MACE-MPA-0 (machine-learned potential) gives hexagonal SiO$_{2}$ (space group P6$_{2}$22, hexagonal) (+1.6% biaxial strain in the (11-20) plane, other dimensions held) an E$_{strain}$ of 7.036 meV/atom and a mean in-plane normal stress in the tension-positive convention of 4.908 GPa.

r2SCAN+rVV10 predicts that orthorhombic PbBr$_{2}$ (space group Pnma, orthorhombic) (-1% uniaxial strain along [100]) has an E$_{strain}$ of 0.304 meV/atom and a uniaxial stress (+ tensile, − compressive) of -0.214 GPa.

GGA-PBE gives tetragonal YSc$_{2}$InN$_{4}$ (space group I4/mmm, tetragonal) (-4.5% uniaxial strain along [110]) an E$_{strain}$ of 25.96 meV/atom and a uniaxial stress (+ tensile, − compressive) of -14.78 GPa.

LDA predicts that rock-salt PbSe (space group Fm$\bar{3}$m, cubic) (-0.5% biaxial strain in the (111) plane) has an E$_{strain}$ of 0.380 meV/atom and a mean in-plane normal stress in the tension-positive convention of -0.395 GPa.

PET-OMAD-S (machine-learned potential) predicts that trigonal ordered Ga$_{0.5}$Al$_{0.5}$As$_{0.5}$Sb$_{0.5}$ (space group P3m1, trigonal) (+2% biaxial strain in the (0001) plane, other dimensions held) has an E$_{strain}$ of 8.415 meV/atom and a mean in-plane normal stress in the tension-positive convention of 2.555 GPa.

SevenNet-l3i5 (machine-learned potential) gives rhombohedral Ge$_{3}$Si$_{11}$ (space group R3m, rhombohedral) (-1% uniaxial strain along [0001]) an E$_{strain}$ of 0.829 meV/atom and a uniaxial stress (+ tensile, − compressive) of -1.263 GPa.

PET-OMat-S (machine-learned potential) predicts that β-MoGe2 (space group I4/mmm) (-0.5% biaxial strain in the (001) plane) has an E$_{strain}$ of 0.870 meV/atom and a mean in-plane normal stress in the tension-positive convention of -1.820 GPa.

GGA-PBEsol predicts that HfZrPdPtSi2 (space group Pmc21) (+1.6% biaxial strain in the (010) plane) has an E$_{strain}$ of 8.498 meV/atom and a mean in-plane normal stress in the tension-positive convention of 5.228 GPa.

EAM (force field) gives tetragonal Co$_{2}$Ni$_{3}$Cu$_{3}$ (space group P4mm, tetragonal) (+2% biaxial strain in the (110) plane, other dimensions held) an E$_{strain}$ of 8.391 meV/atom and a mean in-plane normal stress in the tension-positive convention of 5.622 GPa.

r²SCAN predicts that a two-dimensional (2D) nanosheet of WSSe (+1.2% biaxial strain in its plane) has an E$_{strain}$ of 4.458 meV/atom and an average in-plane stress σ$_{2D}$ (+ tensile, − compressive) of 1.977 N/m.

PET-OMAD-S (machine-learned potential) gives trigonal TaMoN$_{2}$ (space group P$\bar{3}$m1, trigonal) (-1.6% biaxial strain in the (10-10) plane) an E$_{strain}$ of 10.88 meV/atom and a mean in-plane normal stress in the tension-positive convention of -10.63 GPa.

SevenNet-0 (machine-learned potential) predicts that rhombohedral ordered In$_{1.5}$Al$_{0.5}$O$_{3}$ (space group R3, rhombohedral) (+1.5% uniaxial strain along [1-100]) has an E$_{strain}$ of 1.527 meV/atom and a uniaxial stress (+ tensile, − compressive) of 2.708 GPa.

GGA-PBEsol predicts that chalcopyrite ZnSiAs$_{2}$ (space group I$\bar{4}$2d, tetragonal) (-2% biaxial strain in the (001) plane) has an E$_{strain}$ of 6.589 meV/atom and a mean in-plane normal stress in the tension-positive convention of -2.477 GPa.

PET-MAD-S 1.6 (machine-learned potential) gives cubic Cs$_{4}$SnS$_{4}$ (space group P$\bar{4}$3m, cubic) (-0.75% uniaxial strain along [110]) an E$_{strain}$ of 0.189 meV/atom and a uniaxial stress (+ tensile, − compressive) of -0.189 GPa.

GFN1-xTB (tight binding) gives orthorhombic ordered Si$_{0.5}$Ge$_{0.5}$ (space group Ama2, orthorhombic) (+1.6% uniaxial strain along [100], other dimensions held) an E$_{strain}$ of 2.382 meV/atom and a uniaxial stress (+ tensile, − compressive) of 2.038 GPa.

GGA-PBEsol gives monoclinic Li$_{4}$InVO$_{6}$ (space group Cm, monoclinic) (+1% biaxial strain in the (001) plane) an E$_{strain}$ of 0.485 meV/atom and a mean in-plane normal stress in the tension-positive convention of 0.753 GPa.

rigid-ion Morse (force field) predicts that trigonal ordered Mg$_{2}$Ge$_{0.5}$Si$_{0.5}$O$_{4}$ (space group P3m1, trigonal) (+0.8% uniaxial strain along [0001]) has an E$_{strain}$ of 0.602 meV/atom and a uniaxial stress (+ tensile, − compressive) of 2.193 GPa.

GGA-PBEsol gives LiFeN (space group P63mc) (+1.5% uniaxial strain along [0001], other dimensions held) an E$_{strain}$ of 0.569 meV/atom and a uniaxial stress (+ tensile, − compressive) of 1.469 GPa.

PBE+D3(BJ) predicts that InTe (space group C2/m) (-3% biaxial strain in the (001) plane) has an E$_{strain}$ of 9.708 meV/atom and a mean in-plane normal stress in the tension-positive convention of -1.604 GPa.

GGA-PBEsol predicts that trigonal MgCdZnO$_{3}$ (space group P3m1, trigonal) (-3% biaxial strain in the (0001) plane, other dimensions held) (remark: doubtful) has an E$_{strain}$ of 24.50 meV/atom.

PBE+rVV10L gives WO3 (space group Pm-3m) (+1.6% biaxial strain in the (110) plane) an E$_{strain}$ of 8.927 meV/atom and a mean in-plane normal stress in the tension-positive convention of 6.510 GPa.

PET-MAD-S 1.6 (machine-learned potential) predicts that tetragonal Cu$_{2}$PbGeS$_{4}$ (space group I$\bar{4}$, tetragonal) (-2.4% biaxial strain in the (001) plane) has an E$_{strain}$ of 3.831 meV/atom and a mean in-plane normal stress in the tension-positive convention of -1.209 GPa.

GGA-PBEsol gives monoclinic ordered Ge$_{0.875}$Si$_{0.125}$ (space group C2/m, monoclinic) (-0.5% biaxial strain in the (001) plane) an E$_{strain}$ of 0.609 meV/atom and a mean in-plane normal stress in the tension-positive convention of -0.835 GPa.

PET-OMat-S (machine-learned potential) predicts that monoclinic Pt$_{2}$Ni$_{3}$Cu$_{5}$ (space group C2/m, monoclinic) (-1.5% uniaxial strain along [100]) has an E$_{strain}$ of 1.889 meV/atom and a uniaxial stress (+ tensile, − compressive) of -3.284 GPa.

PET-OMat-S (machine-learned potential) gives elpasolite Rb$_{2}$KVF$_{6}$ (-2.4% uniaxial strain along [111]) an E$_{strain}$ of 0.958 meV/atom and a uniaxial stress (+ tensile, − compressive) of -0.687 GPa.

LDA+U gives HfTiO4 (space group I-4m2) (+2% biaxial strain in the (001) plane, other dimensions held) an E$_{strain}$ of 15.10 meV/atom and a mean in-plane normal stress in the tension-positive convention of 9.238 GPa.

r²SCAN gives Y2Sc5GaN8 (space group P4/mmm) (+2% biaxial strain in the (001) plane) an E$_{strain}$ of 10.61 meV/atom and a mean in-plane normal stress in the tension-positive convention of 6.713 GPa.

PET-MAD-S 1.6 (machine-learned potential) gives rhombohedral Cs$_{2}$SnBr$_{3}$I$_{3}$ (space group R3m, rhombohedral) (+1% biaxial strain in the (11-20) plane) an E$_{strain}$ of 0.436 meV/atom and a mean in-plane normal stress in the tension-positive convention of 0.174 GPa.

PET-OMat-S (machine-learned potential) gives monoclinic VW$_{3}$Ge$_{2}$Si$_{6}$ (space group Cm, monoclinic) (-2% biaxial strain in the (100) plane) an E$_{strain}$ of 14.99 meV/atom and a mean in-plane normal stress in the tension-positive convention of -8.941 GPa.

SevenNet-l3i5 (machine-learned potential) predicts that cubic TlO$_{4}$Cl (space group F$\bar{4}$3m, cubic) (+2.25% biaxial strain in the (110) plane, other dimensions held) has an E$_{strain}$ of 1.757 meV/atom and a mean in-plane normal stress in the tension-positive convention of 0.587 GPa.

r²SCAN predicts that CaB6 (space group Pm-3m) (-2.25% uniaxial strain along [001], other dimensions held) has an E$_{strain}$ of 7.485 meV/atom and a uniaxial stress (+ tensile, − compressive) of -10.56 GPa.

GGA-PBE gives Cs2Sn2Br3I3 (space group Pmmm) (-1.5% biaxial strain in the (001) plane) (remark: doubtful) an E$_{strain}$ of 3.151 meV/atom.